Task: estimate the DFT-PBEsol result for the (100) surface of In2BP3 (I-4m2) (5.6 Å film).
Answer: calculated electronic band gap 0.00 eV

Task: estimate the DFT-r2SCAN result for the (010) surface of Sc2ZrNiAu2Al3 (Amm2) (12.5 Å film).
Answer: calculated electronic band gap 0.00 eV

Task: estimate the DFT-PBEsol result for K4Au4Se7S (Imm2).
Answer: calculated electronic band gap 0.81 eV

Task: estimate the DFT-HSE06 result for the (311) surface of BaB6 (Pm-3m) (6.4 Å film).
Answer: calculated electronic band gap 0.00 eV

When bulk Si (Fd-3m) is measured, the band gap is 1.17 eV (0 K).
Task: estimate the N12-SX result for the (010) facet of Si (No. 11) (slab thickness 9.6 Å, H-passivated).
Answer: calculated electronic band gap 2.44 eV

Q: What does HSEsol give for the (110) facet of Ca3Pt4Ga2 intermetallic (No. 12) (7.8-Å-thick slab)?
A: The calculated electronic band gap is 0.00 eV.

Q: What does DFT-PBEsol give for the (11-20) surface of Cu6Al (R-3m) (5.2 Å film)?
A: The calculated electronic band gap is 0.00 eV.

Task: estimate the PBEsol+DMFT result for Nb2Ir2In intermetallic (No. 127).
Answer: calculated electronic band gap 0.00 eV

Task: estimate the DFT-HSE06 result for the (001) facet of Cu4ZrS4 (copper zirconium sulfide) (No. 121) (10.7-Å-thick slab).
Answer: calculated electronic band gap 2.25 eV

Task: estimate the MGGAC result for Ag4Al5 intermetallic (No. 139).
Answer: calculated electronic band gap 0.00 eV

Q: What does v2-sregTM give for the (10-10) surface of hexagonal ZrO (P-62m) (16.7 Å film)?
A: The calculated electronic band gap is 0.00 eV.

Task: estimate the DFT-HSE06 result for the (110) facet of V4MoPt5 intermetallic (No. 123) (5.7-Å-thick slab).
Answer: calculated electronic band gap 0.00 eV

Q: What does DFT-HSE06 give for the (100) facet of SrRhZn intermetallic (No. 129) (9.0-Å-thick slab)?
A: The calculated electronic band gap is 0.00 eV.

Q: What does HSEsol give for IrPt2Al4 intermetallic (No. 12)?
A: The calculated electronic band gap is 0.00 eV.

Task: estimate the DFT (LDA) result for the (010) facet of Y6Bi5Te (yttrium bismuth telluride) (No. 12) (6.6-Å-thick slab).
Answer: calculated electronic band gap 0.00 eV

Task: estimate the DFT-HSE06 result for a film, in (001) orientation, of NiCuTe (nickel copper telluride) (~12 Å thick, indexed on the ordered crystal's axes).
Answer: calculated electronic band gap 0.00 eV